Calculations on a N adatom on Cu(100) with RPBE (remark: the same calculation in r2SCAN+rVV10 missed its lab check on barriers) yield a hopping barrier along the easiest diffusion direction of 1.439 eV.

With PBEsol, we obtain for a single W adatom on Ru(0001) with Sn in a quarter of its top layer (remark: not checked against measurements; the added element's arrangement is assumed) a hopping barrier along the easiest diffusion direction of 1.947 eV and an exchange diffusion barrier with a surface atom of 2.089 eV.

Calculations on a single Ru adatom on W(110) with Ta in a quarter of its top layer with r2SCAN+rVV10 (remark: not checked against measurements; the added element's arrangement is assumed) yield a hopping barrier along the easiest diffusion direction of 1.205 eV.

Calculations on a single Ru adatom on Mo(110)-(2×1)-O with 0.5 ML of O in threefold hollow sites with rev-vdW-DF2 (remark: the same calculation in r2SCAN+rVV10 missed its lab check on barriers; the adatom is metastable, as it's lower once it enters or rearranges the surface; it may sink or react before it hops) yield a hopping barrier along the easiest diffusion direction of 0.942 eV and a hopping diffusion barrier along the second easiest direction of 1.231 eV.